{"formula": "isolated In adatom on Ir(111) at an A step (square microfacet)", "xc": "r2SCAN+rVV10", "remark": "this method missed its lab check on metal adatoms", "ΔE_ads at the bottom of the step, from the free atom (negative for exothermic adsorption) [eV]": -4.910}
{"formula": "isolated Zn adatom on Ru(0001) at an A step (square microfacet)", "xc": "PBEsol", "remark": "the same calculation in r2SCAN+rVV10 missed its lab check on metal adatoms", "ΔE_ads at the bottom of the step, from the free atom (negative for exothermic adsorption) [eV]": -2.765}
{"formula": "single Co adatom at a close-packed step of fcc Co(100)", "xc": "r2SCAN+rVV10", "remark": "this method missed its lab check on metal adatoms", "ΔE_ads at the bottom of the step, from the free atom (negative for exothermic adsorption) [eV]": -4.561}
{"formula": "isolated Cu adatom at the B-type step (triangular microfacet) on Os(0001)", "xc": "RPBE", "remark": "the same calculation in r2SCAN+rVV10 missed its lab check on metal adatoms", "ΔE_ads at the bottom of the step, from the free atom (negative for exothermic adsorption) [eV]": -3.265}